Crystal	Space group	System	Functional	Remark	Result
Sn2PtSe6	P-3m1	[11-20] axis strained by +2.4%, remaining dimensions unchanged	PBE+D3(BJ)	-	strain energy 4.440 meV/atom; uniaxial stress (tension positive) 2.671 GPa
cubic BAs	F-43m	+2.25% shear strain between [001] and [110]	PET-OMat-S (machine-learned potential)	-	strain energy 3.018 meV/atom; σ_shear 3.060 GPa
orthorhombic perovskite calcium titanium trioxide	-	uniaxially strained by -1% along [001]	rigid-ion Morse (force field)	-	strain energy 0.919 meV/atom; uniaxial stress (tension positive) -2.600 GPa
InAl2PAs2	Imm2	ε_biax = +2.4% in the (010) plane, all other strains zero	GFN1-xTB (tight binding)	-	strain energy 11.61 meV/atom; average in-plane stress (tensile positive) 3.199 GPa
half-Heusler TiCoSb	F-43m	-2.4% uniaxial strain along [110]	DFT-r2SCAN	-	strain energy 6.343 meV/atom; uniaxial stress (tension positive) -5.059 GPa
K3TaNb2O9	Cmmm	(001) in-plane biaxial strain of +0.8%	MACE-MPA-0 (machine-learned potential)	-	strain energy 2.024 meV/atom; average in-plane stress (tensile positive) 3.003 GPa
WGeSi	Cmcm	+2% biaxial strain in the (010) plane	DFT-r2SCAN	-	strain energy 16.07 meV/atom; average in-plane stress (tensile positive) 8.890 GPa
HfNbSeSTe2	-	isolated sheet, uniaxial ΔL/L_0 = +4.8% along the in-plane direction orthogonal to a shortest lattice vector	DFT-PBEsol	-	strain energy 13.72 meV/atom; in-plane uniaxial stress (+ tensile, − compressive) 2.463 N/m
Ga3AlAs4	Cm	[001] axis strained by +4.5%, remaining dimensions unchanged	PET-OMat-S (machine-learned potential)	-	strain energy 15.53 meV/atom; uniaxial stress (tension positive) 4.514 GPa
TiTa2W3	P2/m	(100) in-plane biaxial strain of +2.4%	PET-MAD-S 1.6 (machine-learned potential)	-	strain energy 17.42 meV/atom; average in-plane stress (tensile positive) 6.951 GPa
Y2Cl3 (diyttrium trichloride)	C2/m	(001) in-plane biaxial strain of +1.2%	PET-OMat-S+D3(BJ) (machine-learned potential)	-	strain energy 1.235 meV/atom; average in-plane stress (tensile positive) 0.649 GPa
LaAlTa2S8	Cm	(001) in-plane biaxial strain of -2%	DFT-r2SCAN	doubtful: it includes the strain energy of another functional's geometry	strain energy 3.227 meV/atom
SiC4	R3m	(0001) in-plane biaxial strain of +1%	MACE-MPA-0 (machine-learned potential)	-	strain energy 3.277 meV/atom; average in-plane stress (tensile positive) 6.847 GPa
Ta3CN2	Amm2	+1.6% uniaxial strain along [100]	PET-OMat-S (machine-learned potential)	-	strain energy 5.254 meV/atom; uniaxial stress (tension positive) 8.827 GPa
Ga4TeSe2S	R3m	(0001) in-plane biaxial strain of +1.5%	PBE+D3(BJ)	-	strain energy 3.205 meV/atom; average in-plane stress (tensile positive) 1.454 GPa
Co3Al5	Pm	(001) in-plane biaxial strain of -2%	DFT-PBEsol	doubtful	strain energy 10.30 meV/atom